First-principles data

| Compound | Case | Method | Remark | Result |
|---|---|---|---|---|
| Rh atom inserted into amorphous Si2N2O | charge state +1, averaged over the lowest-energy site in each cell | r²SCAN | this method missed its lab check; a learned potential made the glass; the guest binds to a flaw of the glass in some cells | distance from Rh to its nearest neighbor 2.07 angstrom |
| In-Ga-Zn oxide (amorphous, 1:3:2 metal atomic ratio) | Ga atom (neighbours O at 1.78, 1.82 and 1.83 Å; nearest metal Zn at 2.65 Å; 1.9 Å from the defect) at an O vacancy with one H 4.2 Å away (charge 0; as H on metal; the missing O was bonded to 2 In and 1 Ga; the metals nearest to the vacant site are Ga at 1.9 Å, Zn at 1.9 Å, Zn at 2.3 Å, In at 3.1 Å and Ga at 3.8 Å) | r²SCAN | a learned potential made the glass; this form is never the stable one in HSE06 | s-channel spin population in the atom's projector augmented-wave sphere 0.032 electrons; atomic p spin population (PAW sphere) 0.052 electrons; atomic d spin population ρ_d within the PAW radius 0.017 electrons |
| transition state of the gas-phase oxidative addition Rh(MeCp) + CH4 → RhH(MeCp)(CH3) | step 2 of 2 on the singlet surface | ωB97X-D3(BJ) | - | magnitude of ν_imag 702 1/cm; Hirshfeld partial charge summed over the first reactant's atoms 0.08 e |
| amorphous In-Zn oxide (In:Zn = 5:1) | In atom (bonded to 6 O; 3.67 Å from the defect) at an O vacancy holding one H (charge +1; as H on metal; the missing O was bonded to 2 In and 1 Zn; nearest metals Zn at 1.9 Å, In at 2.2 Å, In at 2.6 Å, Zn at 2.7 Å and In at 3.3 Å) | r²SCAN | not checked against measurements; a learned potential made the glass; includes a lasting rearrangement of the glass; without the cell's charged background, about 0.2 eV higher per unit of positive charge; with the core hole its sign may differ | In 1s XPS binding energy shift (initial-state approximation) referenced to the mean of all In sites in the defect-free film -0.12 eV; In 1s binding energy shift in the initial-state approximation, relative to the same atom without the defect -0.01 eV |
| monoclinic HfO2 | complex of substitutional Ti on the Hf site and the N interstitial (Ti_Hf–N_i), μ_tot(q = +1) = 0 μB, μ_tot(q = 0) = 1 μB, q = +1 in a metastable atomic configuration | DD-r²SCAN | a lower electronic state was found; one charge is never the lowest (negative U); the host also self-traps holes; such values missed their lab check | spectral width of the emission at T = 0 K (h⁺ capture, initial q = 0) 0.55 eV |
| an In vacancy near the interface of Al2O3 on cation-terminated In0.5Ga0.5As(001) | 3.3 Å into the In0.5Ga0.5As from interface 2, the lower cation-terminated (001) face of In0.5Ga0.5As against Al2O3, at a site bonded to 4 As | HSE06 | one site in one model; one charge is only metastable; includes a wider rearrangement of the stack; the defect moves or rebonds away from this site; this method missed its lab check | optical (vertical) defect level for charge 0 → -1, referenced to the valence band edge of In0.5Ga0.5As 0.34 eV; E_relax after vertical transition (0 → -1) 0.54 eV; configuration-coordinate difference ΔQ between the 0 and -1 charge states 5.9 amu^½ Å |
| anatase TiO2 | substitutional Co on the Ti site (Co_Ti), charge -1, spin 2, about Cs symmetry, nucleus: Ti with 6 O at 1.87 to 2.00 Å, 3.78 Å from the atom with the most spin | r²SCAN on HSE06 geometries | - | net spin within the atom's Voronoi cell 0.021 electrons |
| low-cristobalite SiO2(101) carrying 4.9 single (Q³) SiOH groups per 100 Å² | reaction O-Zr(NEtMe)3* + H2S → O-Zr(NEtMe)2(SH)* + HNEtMe (co-reactant's ligand exchange; following O-H* + Zr(NEtMe)4 → O-Zr(NEtMe)3* + HNEtMe; the grafted Zr is bonded to one O and one OH of the surface), simulation cell of area 1.63 nm² | HSE06-D3(BJ)//r²SCAN+rVV10 | - | theoretical initial band gap E_g of the thin slab with its surface states 4.36 eV; pre-reaction HOMO level of the slab relative to E_vac -5.38 eV; pre-reaction slab LUMO (vs. vacuum) -1.03 eV; theoretical electronic gap of the thin slab model with its surface states following the reaction and release of any volatile product 4.51 eV; post-reaction HOMO level of the slab relative to E_vac (any gaseous by-product removed) -6.06 eV; vacuum-referenced LUMO level of the slab after the step and desorption of any gaseous product -1.55 eV |